When Se_{O} in B-ditantalum pentoxide (Wyckoff position 8f, coordinated by 2 Ta at 1.92 Å on average) is calculated with G₀W₀@r²SCAN + r²SCAN relaxation energies (remark: the host's gap is unsure; not converged with the cell's size; not checked against measurements), the transition level above valence band (+2/0) is 2.77 eV.